First-principles data

When a magnesium dopant on a gallium site complexed with a manganese dopant on a gallium site in GaN (charge 0, spin 3/2, about Cs symmetry, nucleus: Ga with 4 N at 1.94 to 1.98 Å, 3.17 Å from the atom with the most spin, mean of 2 alike) is calculated with DD-PBE0 on HSE06 geometries (remark: the isotropic part lacks core polarization), the isotropic hyperfine parameter a(⁶⁹Ga) is 12.9 MHz and the Ga-69 dipolar hyperfine constant A<sub>dip</sub> (A∥ = A<sub>iso</sub> + 2A_dip) is 0.75 MHz.
We ran r²SCAN on HSE06 geometries on a manganese dopant on a gallium site in beta-Ga<sub>2</sub>O<sub>3</sub> (C2/m) (charge -1, spin 5/2, on the Ga site with 6 O at a mean 2.00 Å, about Cs symmetry, nucleus: Ga with 4 O at 1.84 Å, 3.49 Å from the atom with the most spin, mean of 2 alike) (remark: the isotropic part lacks core polarization; in a test radical the isotropic part was over 25% off the all-electron value) and found that its isotropic hyperfine parameter a(⁶⁹Ga) is 4.92 MHz and its Ga-69 dipolar hyperfine constant A<sub>dip</sub> (A∥ = A<sub>iso</sub> + 2A_dip) is 0.36 MHz.